Computed values

(100) tetragonal intermetallic Pt₄Au surface (I4/m, tetragonal), 9.4 Å film by HISS => WF 5.53 eV
(101̄0) trigonal intermetallic Fe₇GaAl₄ surface (P3̄m1, trigonal), 10.5 Å film by mBEEF => WF 4.45 eV